Simulation summary

compound  space group  case  method  average DOS within approximately ±0.2 eV of the Fermi level [states/eV per atom]
YNi$_{2}$P$_{2}$  #164  on the lattice of ScNi2P2  HSE06  0.438